First-principles data

Y6CrSb2 (P-62m, no. 189) / r2SCAN+rVV10 / density of states at the Fermi energy including spin-orbit interaction 0.51 per eV per atom
Sc5Ni2 (Ibam, no. 72) / r2SCAN meta-GGA / interband ε2 at 3 eV 14 / interband ε2 at 5 eV 6.0
Ba2SiS8O28 (P21/c, no. 14) / r2SCAN shifted to the HSE06 gap / long-wavelength refractive index 1.54 / ε_inf 2.36 / index of refraction at 589 nm 1.55 / double refraction at long wavelengths 0.005 / refractive-index anisotropy at 589 nm 0.005 / Abbe number Vd 76
MgCo(OH)2Cl2 (P3m1, no. 156) / r2SCAN+U+rVV10 / CBM effective mass 36.00 m_0
PaPu4S5 (P-1, no. 2) / r2SCAN meta-GGA / formation enthalpy -2.1 eV/atom
La2PdAu4Ga3 (P-4m2, no. 115) / r2SCAN meta-GGA / D(EF) 0.56 per eV per atom
Sr2PdAgIn4 (Amm2, no. 38) / r2SCAN meta-GGA / plasma energy 4.20 eV / rms band velocity at the Fermi level 6.61 ×10⁵ m/s / ρ0 × λ 19.8 ×10⁻¹⁶ Ω m² / smallest principal plasma frequency 3.93 eV / highest plasma frequency ωp in any direction 4.41 eV / resistivity–mean free path product along the best axis 17.8 ×10⁻¹⁶ Ω m²
Ir2ZnAl8 (C2/m) / r2SCAN meta-GGA / resistivity × MFP, worst axis 28.3 ×10⁻¹⁶ Ω m²
PbCl2-type ThS2 (Pnma) / r2SCAN meta-GGA / ratio of bulk to shear moduli (K/G) 2.59 / longitudinal sound velocity 4.48 km s⁻¹ / vt 2.26 km s⁻¹ / average acoustic velocity 2.54 km s⁻¹ / Debye temperature θD 267 K / κL,min 0.63 W m-1 K-1 [experimental value: Debye temperature = 380 K (PbCl2 type, calorimetric, derived from heat capacity at 51 to 298 K)]
Ca2RuIrGe2 (Ibam, no. 72) / r2SCAN meta-GGA / interband ε2 at 0.5 eV 4.4 / interband ε2 at 0.75 eV 1.9 / interband ε2 at 1 eV 9.9 / interband ε2 at 1.25 eV 29 / interband ε2 at 1.5 eV 23 / interband ε2 at 2 eV 17
SrPtSb (P-6m2, no. 187) / r2SCAN+rVV10 / mean atomic volume 27 Å³/atom
NdOsH5 (Cmcm, no. 63) / r2SCAN meta-GGA / effective mass of holes in the c direction 0.59 m_0 / effective hole mass parallel to a 3.1 m_0 / effective hole mass parallel to b 11 m_0